{"formula": "decomposition of surface-bound CH3OH to surface-bound CH3O and hydrogen adatom on Mo(111)", "xc": "rev-vdW-DF2", "dTS(O-H), breaking bond [angstrom]": 1.31, "TS imaginary mode frequency with a frozen slab (absolute value) [1/cm]": 1363, "net adsorbate charge at the transition state from Bader analysis [e]": -0.47, "zero-point energy correction to the forward activation energy [eV]": -0.20}
{"formula": "conversion of surface-bound Me-amd and HCOOH into surface-bound HMe-amd and HCOO on ruthenium (10-15)", "case": "HMe-amd: N,N'-dimethylacetamidine, Me-amd: N,N'-dimethylacetamidinate", "xc": "rev-vdW-DF2", "dTS(O-H), breaking bond [angstrom]": 1.15, "N-H separation at the saddle point for the nascent bond [angstrom]": 1.41, "TS imaginary mode frequency with a frozen slab (absolute value) [1/cm]": 660, "net adsorbate charge at the transition state from Bader analysis [e]": -0.48, "zero-point energy correction to the forward activation energy [eV]": -0.07}
{"formula": "decomposition of surface-bound CH3C(C)OH to surface-bound CH3C(C)O and hydrogen adatom on Rh(111)", "xc": "rev-vdW-DF2", "dTS(O-H), breaking bond [angstrom]": 1.43, "TS imaginary mode frequency with a frozen slab (absolute value) [1/cm]": 921, "net adsorbate charge at the transition state from Bader analysis [e]": -0.15, "zero-point energy correction to the forward activation energy [eV]": -0.18}
{"formula": "the reaction COH* → CO* + H* on Ni(111)", "xc": "rev-vdW-DF2", "dTS(O-H), breaking bond [angstrom]": 1.31, "TS imaginary mode frequency with a frozen slab (absolute value) [1/cm]": 1617, "net adsorbate charge at the transition state from Bader analysis [e]": -0.33, "zero-point energy correction to the forward activation energy [eV]": -0.19}
{"formula": "the reaction CH2OH* → HCHO* + H* on Si-terminated TaSi2(10-12)", "xc": "rev-vdW-DF2", "dTS(O-H), breaking bond [angstrom]": 1.43, "TS imaginary mode frequency with a frozen slab (absolute value) [1/cm]": 1284, "net adsorbate charge at the transition state from Bader analysis [e]": -1.14, "zero-point energy correction to the forward activation energy [eV]": -0.20}